{"compound": "Be1 Hg1 Te5 Zn3", "space_group": "#44", "method": "PBEsol", "min. optical phonon freq. at Γ (imag. as negative) [cm⁻¹]": 24.86}
{"compound": "As2 Mg2 Y1", "space_group": "#164", "method": "PBEsol", "min. optical phonon freq. at Γ (imag. as negative) [cm⁻¹]": 126.8}
{"compound": "Ge3 Te4", "space_group": "#12", "method": "PBEsol", "min. optical phonon freq. at Γ (imag. as negative) [cm⁻¹]": 53.63}
{"compound": "F6 K1 Pt1", "space_group": "#148", "method": "SevenNet-0 (machine-learned potential)", "min. optical phonon freq. at Γ (imag. as negative) [cm⁻¹]": 66.56}
{"compound": "Au2 Se4 Sn1 Sr1", "space_group": "#23", "method": "r²SCAN", "min. optical phonon freq. at Γ (imag. as negative) [cm⁻¹]": 26.81}
{"compound": "Cu2 S1 Se1 Te1 Zr1", "space_group": "#12", "method": "PBEsol", "min. optical phonon freq. at Γ (imag. as negative) [cm⁻¹]": 45.00}
{"compound": "In4 Ir3 Rh1", "space_group": "#139", "method": "MACE-MPA-0 (machine-learned potential)", "min. optical phonon freq. at Γ (imag. as negative) [cm⁻¹]": 83.55}
{"compound": "Co1 Cu4", "space_group": "#166", "method": "PBEsol", "min. optical phonon freq. at Γ (imag. as negative) [cm⁻¹]": 72.84}
{"compound": "Co1 Cu1 Pt2", "space_group": "#123", "method": "PBEsol", "min. optical phonon freq. at Γ (imag. as negative) [cm⁻¹]": 87.74}
{"compound": "B4 Fe1 Hf1", "space_group": "#65", "method": "MACE-MPA-0 (machine-learned potential)", "min. optical phonon freq. at Γ (imag. as negative) [cm⁻¹]": 105.8}
{"compound": "Ba3MnSb2O6", "space_group": "P-3m1", "method": "r²SCAN", "min. optical phonon freq. at Γ (imag. as negative) [cm⁻¹]": 90.43}
{"compound": "CaAg2GeS4", "space_group": "I222", "method": "PBEsol", "min. optical phonon freq. at Γ (imag. as negative) [cm⁻¹]": 46.57}
{"compound": "SrCaO4", "space_group": "C2/m", "method": "SevenNet-0+D3(BJ) (machine-learned potential)", "min. optical phonon freq. at Γ (imag. as negative) [cm⁻¹]": 97.18}
{"compound": "Sc2Zn2Sn", "space_group": "P4/mbm", "method": "PBEsol", "min. optical phonon freq. at Γ (imag. as negative) [cm⁻¹]": 67.59}
{"compound": "In3 Te2", "space_group": "#166", "method": "PET-MAD-S 1.6 (machine-learned potential)", "min. optical phonon freq. at Γ (imag. as negative) [cm⁻¹]": 52.57}
{"compound": "Co1 Si2 Ti3", "space_group": "#58", "method": "PBEsol", "min. optical phonon freq. at Γ (imag. as negative) [cm⁻¹]": 86.74}
{"compound": "TiVRuSn", "space_group": "F-43m", "method": "PBEsol", "min. optical phonon freq. at Γ (imag. as negative) [cm⁻¹]": 196.4}
{"compound": "In5P4As", "space_group": "I-4", "method": "PBEsol", "min. optical phonon freq. at Γ (imag. as negative) [cm⁻¹]": 67.31}
{"compound": "As2 B1 In2 P1", "space_group": "#44", "method": "PBEsol", "min. optical phonon freq. at Γ (imag. as negative) [cm⁻¹]": 32.75}
{"compound": "In4 Sc1 Y3", "space_group": "#123", "method": "MACE-MPA-0 (machine-learned potential)", "min. optical phonon freq. at Γ (imag. as negative) [cm⁻¹]": 49.16}
{"compound": "Ti2Pt2InBi", "space_group": "I-42d", "method": "PBEsol", "min. optical phonon freq. at Γ (imag. as negative) [cm⁻¹]": 66.49}
{"compound": "Fe1 P1 Re1", "space_group": "#62", "method": "PBEsol", "min. optical phonon freq. at Γ (imag. as negative) [cm⁻¹]": 120.5}
{"compound": "Cu2 Ge1 S1 Te2", "space_group": "#44", "method": "PET-MAD-S 1.6 (machine-learned potential)", "min. optical phonon freq. at Γ (imag. as negative) [cm⁻¹]": 45.72}
{"compound": "Cs1 Ga1 Se2", "space_group": "#15", "method": "PBEsol", "min. optical phonon freq. at Γ (imag. as negative) [cm⁻¹]": 25.05}
{"compound": "TlGaO2", "space_group": "Ima2", "method": "PBEsol", "min. optical phonon freq. at Γ (imag. as negative) [cm⁻¹]": 58.13}
{"compound": "Ba8 Ca1", "space_group": "#139", "method": "PET-MAD-S 1.6 (machine-learned potential)", "min. optical phonon freq. at Γ (imag. as negative) [cm⁻¹]": 40.89}
{"compound": "Pd2 Sr1 Zr1", "space_group": "#123", "method": "PBEsol", "min. optical phonon freq. at Γ (imag. as negative) [cm⁻¹]": 66.13}
{"compound": "Ag3 Cu1", "space_group": "#129", "method": "EAM (force field)", "min. optical phonon freq. at Γ (imag. as negative) [cm⁻¹]": 46.16}
{"compound": "Fe7Ir", "space_group": "I4/mmm", "method": "PBEsol", "min. optical phonon freq. at Γ (imag. as negative) [cm⁻¹]": 153.4}
{"compound": "Bi1 In1 Te2", "space_group": "#160", "method": "SevenNet-0 (machine-learned potential)", "min. optical phonon freq. at Γ (imag. as negative) [cm⁻¹]": 44.24}
{"compound": "Cr1 Mn1 Ru1 Sb1", "space_group": "#216", "method": "PET-OMat-S (machine-learned potential)", "min. optical phonon freq. at Γ (imag. as negative) [cm⁻¹]": 180.2}
{"compound": "Fe2 Ni1 Pt1", "space_group": "#166", "method": "MACE-MPA-0 (machine-learned potential)", "min. optical phonon freq. at Γ (imag. as negative) [cm⁻¹]": 64.11}